compound	symmetry	theory	largest atom-resolved magnetic moment [μ_B]	saturation magnetisation μ_0M_s [T]	energy change from FM to the most stable non-FM ordering [meV per magnetic atom]
Cs2MoICl5	C2/m	r2SCAN+U+rVV10	2.03	0.00	-7